DFT results

1. rhombohedral Zn$_{15}$Cu$_2$Ca$_2$ (R$\bar{3}$m, No. 166): r²SCAN mean atomic volume 15.5 Å3/atom
2. RbTlAg2Cl5 (P4/mmm): r²SCAN+rVV10 mean atomic volume 27.1 Å3/atom
3. trigonal Rh$_2$CaO$_6$ (P$\bar{3}$1m, No. 162): r²SCAN mean atomic volume 12.6 Å3/atom
4. BaLaAl (Imm2): r²SCAN mean atomic volume 40.1 Å3/atom
5. tetragonal IrNi$_2$Sb (P4/mmm, No. 123): r²SCAN mean atomic volume 13.6 Å3/atom
6. Ti3Nb3Ge2Si (P-62m): r²SCAN mean atomic volume 16.2 Å3/atom
7. CsNdS2 (P63/mmc): r²SCAN+rVV10 mean atomic volume 30.8 Å3/atom
8. monoclinic Zn$_6$AgCu$_2$ (C2/m, No. 12): r²SCAN mean atomic volume 13.7 Å3/atom
9. monoclinic BiAu$_2$Pd$_6$ (C2/m, No. 12): r²SCAN mean atomic volume 16.6 Å3/atom
10. monoclinic Rh$_7$Y$_3$Ge$_4$ (C2/m, No. 12): r²SCAN mean atomic volume 16.8 Å3/atom
11. orthorhombic CuRu$_5$Zr$_6$ (Immm, No. 71): r²SCAN mean atomic volume 17.3 Å3/atom
12. Hf4ZnC2 (Cmcm): r²SCAN mean atomic volume 15.7 Å3/atom